First-principles data

Ni$_6$Cu$_4$AlGa [C2/m, #12] / GGA-PBEsol (remark: doubtful: the cell and its end members may not have kept one structure) / mixing energy relative to Ni$_3$Cu$_2$Ga and Ni$_3$Cu$_2$Al in the P$\bar{3}$m1 structure: -0.172 meV/atom